Computed values

* H-capped Si(111) surface, one H per top-layer Si atom, reaction Si-H* + HfCl4 → Si-HfCl3* + HCl (ligand exchange on a hydrogen-ended surface), 1.15 nm² cell: transition-state theory on rev-vdW-DF2//r2SCAN+rVV10 (remark: not checked against measurements) log10 of the rate coefficient in s⁻¹ for crossing the barrier out of the adsorbed state at 300 °C -4.5, log10 of the rate coefficient in s⁻¹ for crossing the barrier out of the adsorbed state at 400 °C -2.0
* (0001) facet of hexagonal wurtzite ZnO hydroxylated to 5.6 bridging OH sites per nm², band of the Mo-O stretch of O bonded to Mo (one mode per cell) at the reacting site after the step O-H* + MoO2Cl2 → O-MoO2Cl* + HCl, 1.1 nm² cell: GGA-PBEsol (remark: the slab has an unscreened polarization field; the product may have lower forms) average bond length for the stretching mode 1.694 Å
* AlH2(CH3) adsorbed on NiAl(110) exposing both Al and Ni atoms: rev-vdW-DF2 d_min(Al–Ni), adsorbate Al to surface Ni 2.43 Å, shortest bond from adsorbate Al to surface Al 2.65 Å, d_min(H–Ni), adsorbate H to surface Ni 1.56 Å, d_min(H–Al), adsorbate H to surface Al 1.76 Å, intra-adsorbate Al–C bond length 1.96 Å, intra-adsorbate C–H bond length 1.10 Å
* Ruddlesden-Popper form of Sr2TiO4, (001) film at 0% biaxial strain, space group I4/mmm, the ideal Ruddlesden-Popper cell's axes a ≤ b: GGA-PBEsol (remark: the same calculation in PBEsol on the r2SCAN+rVV10 structure missed its lab check) high-frequency dielectric constant along a 5.13, high-frequency dielectric constant along b 5.13, ε∞ along c 4.83